Computed values

* SrAs2 [P2_1/m, #11]: r2SCAN+rVV10 lowest energy change on exchanging the positions of two dissimilar atoms 2.63 eV
* MgNb2O6 [Pbcn, #60]: hybrid DFT (HSE06) lowest energy change on exchanging the positions of two dissimilar atoms 1.39 eV
* HfIr2 [I4_1/amd, #141]: DFT (r2SCAN) lowest energy change on exchanging the positions of two dissimilar atoms 2.45 eV
* MnGa [P2_1, #4]: DFT (r2SCAN) lowest energy change on exchanging the positions of two dissimilar atoms 0.53 eV
* AgSn2Te3 [Immm]: r2SCAN+rVV10 lowest energy change on exchanging the positions of two dissimilar atoms 0.23 eV
* C14 MgZn2: DFT (r2SCAN) lowest energy change on exchanging the positions of two dissimilar atoms 1.13 eV
* BiInO4 [Cmmm, #65]: DFT (r2SCAN) lowest energy change on exchanging the positions of two dissimilar atoms 0.68 eV
* Na8Sr [I4/mmm]: DFT (r2SCAN) lowest energy change on exchanging the positions of two dissimilar atoms 0.05 eV